DFT results

At the DFT-r2SCAN level, SnSi<sub>2</sub>O<sub>6</sub> in C2/c, No. 15 shows a second-order elastic constant C<sub>11</sub> of 190 GPa, a second-order elastic constant C<sub>12</sub> of 79.4 GPa, a second-order elastic constant C<sub>13</sub> of 44.2 GPa, a second-order elastic constant C<sub>22</sub> of 192 GPa, a second-order elastic constant C<sub>23</sub> of 67.5 GPa and a second-order elastic constant C<sub>33</sub> of 220 GPa.